gas-phase dissociation TeCl(OiPr) → Te(OiPr) + Cl by CCSD(T)//ωB97X-D3(BJ) (remark: not checked against measurements) → bond dissociation energy (BDE) at 0 K 2.72 eV
amorphous InGaZnO₄ quenched at 3 K/ps, O atom (bonded to 1 In, 1 Ga and 1 Zn; 2.74 Å from the defect) at an O vacancy (charge 0; the missing O was bonded to 1 In, 1 Ga and 2 Zn; nearest metals Ga at 1.6 Å, Zn at 1.9 Å, Zn at 2.5 Å, In at 2.5 Å and Ga at 3.5 Å) by r²SCAN (remark: such values missed their lab check; a learned potential made the glass) → ¹⁷O quadrupole coupling constant (C_Q) 6.00 MHz, electric-field-gradient (EFG) asymmetry η 0.22
amorphous Al₂O₃ with 7.2 OH per nm² plus the O-WF₅* groups left by O-H* + WF₆ → O-WF₅* + HF, H2 adsorbed, slab cell with a surface area of 1.11 nm² by optB88-vdW//r2SCAN+rVV10 (remark: not checked against measurements; one patch of a glass that a learned potential made; the precursor's own reaction is doubtful; the slab has a lower form) → molecular adsorption energy (negative if bound) -0.16 eV
polar Pca2₁ phase of HfO₂ with 12.5 cat.% Lu and 12.5 cat.% Nb, stress-free, one Hf₂₄Lu₄Nb₄O₆₄ SQS, homogeneous ferroelectric reversal along the tetragonal-mediated path by r²SCAN (remark: the same calculation in r2SCAN+rVV10 missed its lab check; real films switch at far lower fields) → intrinsic coercive field for forward switching, from the steepest slope of the energy path 12.3 MV/cm, homogeneous-switching coercive field from the path's steepest slope, backward 13.7 MV/cm
amorphous Ga-Zn oxide (Ga:Zn = 1:2), Zn atom (neighbours O at 2.01, 2.03 and 2.15 Å; nearest metal Zn at 2.90 Å; 1.8 Å from the defect) with the most spin in its sphere at an O vacancy (charge +1; the missing O was bonded to 4 Zn; nearest metals Zn at 1.8 Å, Zn at 2.4 Å, Zn at 2.5 Å, Zn at 2.5 Å and Ga at 3.2 Å) by LAK on r2SCAN geometries (remark: a learned potential made the glass; this form is never the stable one in HSE06) → site-projected s spin magnetisation (PAW sphere) 0.122 electrons, p spin population ρ_p inside the atom's PAW sphere 0.053 electrons, d component of the site-projected spin magnetisation (PAW sphere) -0.004 electrons
hydroxylated m-HfO₂(1̄11) with 2.3 terminal OH, 2.3 bridging OH and 2.3 H₂O per nm², surface Hf atom (bonded to 6 O, and to O of the adsorbate; 1.9 Å below the adsorbate-free surface's top heavy atom) beside reacted acetic acid (split into C2H3O2 (on Hf) and H (on O)), at a coverage of 0.76/nm² by PBEsol ΔSCF on r2SCAN+rVV10 geometries (remark: its lab check passed, but had no case like this; other products may be lower; less sure for a transition metal in a compound) → binding energy offset of the hafnium 4f7/2 photoemission peak from the substrate's own peak 0.17 eV
Si in Fd-3m, recoiling Si atom, bonded to 4 Si, 144-atom cell at 0 K, kicked along [-1 -0.48 0.9], 16° from pointing at a bonded neighbour, on a line that passes 0.7 Å from the Si atom 2.3 Å ahead, one trajectory after a recoil of 14.3 eV by r2SCAN molecular dynamics → excess potential energy over the defect-free crystal at t = 37.01 fs 7.26 eV, excess potential energy over the defect-free crystal at t = 54.6 fs 10.55 eV, excess potential energy over the defect-free crystal at t = 86.21 fs 12.21 eV
gas-phase reaction SiHMe3 + H2O → SiHMe2(OH) + CH4 by CCSD(T)//PBE0-D3(BJ) → reaction enthalpy at 298 K -100.0 kJ/mol
amorphous SiO₂ with 4.1×10¹⁴ OH/cm², reaction [C4H12NSi]* + Mo(cht)(CO)3 → [C4H12NSi]Mo(cht)(CO)2* + CO (Mo(cht)(CO)3 = tricarbonyl(cycloheptatriene)molybdenum) at a full inhibitor layer of bis(dimethylamino)dimethylsilane (bound by SiMe2(NMe2)2 + H* → SiC4H12N* + C2H7N; 2.1 per nm²), less one molecule per cell,, 1.45 nm² supercell, gas pressure 10 Pa by transition-state theory on r2SCAN+rVV10 (remark: not checked against measurements; a lower path may exist; from a constrained structure, not a true saddle; one patch of a glass that a learned potential made; the constraint may raise the top; the reference layer relaxed to a lower form; the slab has a lower form; with estimated vibrations) → log10 of the forward prefactor in s⁻¹ at 250 °C, with the adsorbed state as the initial state 12.6, common logarithm of the forward reaction rate coefficient (per second, from the adsorbed state) at 250 °C -5.7
an adatom of F on free-standing monolayer phosphorene by rev-vdW-DF2 (remark: not checked against measurements) → binding energy of the free neutral atom to the sheet (positive if bound) 3.27 eV
Zn substituting for Ni at the Σ5 (310)[001] symmetric tilt grain boundary in CsCl-type NiAl, substituting on the most open Ni site, one solute atom per 0.78 nm² by r²SCAN (remark: not checked against measurements) → bulk-to-segregation-site energy difference for the solute, substitutional in bulk NiAl as reference (negative = exothermic segregation) -0.45 eV
zincite (ZnO), N incorporated on the O sublattice, charge -1, C3v symmetry, local vibrational mode: the 3rd highest of 3, mostly of atoms other than the defect's N, in a phonon gap by PBEsol at r2SCAN's lattice (remark: its lab check passed, but had no case like this) → harmonic vibrational frequency 272 cm-1
bare Ru(0001), reaction HfCp(NMe2)3 → C11H22HfN3* + H* (by C-H scission; HfCp(NMe2)3 = (cyclopentadienyl)tris(dimethylamido)hafnium) at a full inhibitor layer of pivalic acid (bound by tBuCOOH → C5H9O2* + ½ H2; 3.8 per nm²), less one molecule per cell,, 1.57 nm² cell by r2SCAN+rVV10 (remark: an unconfirmed saddle; the inhibitors move aside, over an unknown barrier) → q_Bader of the reacting Ru atom at the transition state 0.07 e, q_Bader of the reacting C atom at the transition state -0.26 e, q_Bader of the reacting H atom at the transition state -0.03 e
pristine W(110), ordered monolayer of the phosphonic acid C2H7O3P (R-PO(OH)2 → RPO3H* + ½ H2, R = ethyl) by r2SCAN+rVV10 on rev-vdW-DF2 geometries (remark: not checked against measurements; a small difference, which magnifies errors) → ΔE per added molecule (3.54 → 4.04 molecules/nm², ΔE < 0 favorable) -3.2 eV, ΔE per added molecule (4.04 → 4.72 molecules/nm², ΔE < 0 favorable) -3.9 eV
amorphous In-Zn oxide (In:Zn = 1:5), H atom (neighbours Zn at 1.71 Å (which has 3 O), Zn at 1.76 Å (3 O); nearest O at 2.90 and 2.98 Å) at an O vacancy holding one H (charge -1; as H on metal; the missing O was bonded to 4 Zn; nearest metals Zn at 1.8 Å, Zn at 1.9 Å, Zn at 2.4 Å, Zn at 2.6 Å and Zn at 3.2 Å) by HSE06 on r2SCAN geometries (remark: such values missed their lab check, which had only other elements; a learned potential made the glass; it may ionize in a larger cell; metals trap two of the electrons, and in HSE06 such forms are almost never as stable as charge +1) → electric quadrupole coupling constant C_Q of the ²H nucleus 0.052 MHz, electric-field-gradient (EFG) asymmetry η 0.51
Co in Fm3̄m, cubic, Au substitutional by RPBE (remark: this method missed its lab check) → relaxation volume 7.6 Å3, slope of the defect formation energy versus biaxial strain in the (111) plane (tensile positive) -130 meV/%, strain derivative of the defect formation energy under uniaxial tension along [100] -24 meV/%